First-principles data

| Crystal | System | Method | Remark | Harmonic frequency [1/cm] |
|---|---|---|---|---|
| A-La₂O₃ | Si–O defect pair (Si(La)–Oᵢ), charge -1, at a 4-fold site of O, C1 but nearly Cs symmetry, local vibrational mode: the highest of 5, mainly a stretch of Si-O | RPBE at r²SCAN's lattice | its lab check passed, but had no case like this; the structure may be metastable in r2SCAN | 877 |